Calculated properties

Formula & Symmetry & System & Functional & Remark & Isotropic ²⁷Al hyperfine coupling a [MHz] & Axial ²⁷Al hyperfine coupling b (A∥ = a + 2b) [MHz] \\
\hline
wurtzite aluminum nitride & - & platinum dopant on an aluminum site, charge 0, spin 3/2, about C3v symmetry, nucleus: Al with 4 N at 1.87 to 1.89 Å, 3.1 Å from the atom with the most spin, mean of 3 alike & DD-PBE0 on HSE06 geometries & the isotropic part lacks core polarization & 0.78 & 0.49 \\
alpha-Al2O3 & R-3c & C on O's site next to Y on Al's site, charge -1, spin 1/2, about C1 symmetry, nucleus: Al with 5 O at 1.88 to 2.07 Å and 1 C at 1.89 Å, 1.89 Å from the atom with the most spin & r2SCAN on HSE06 geometries & the isotropic part lacks core polarization & -46.7 & 1.20 \\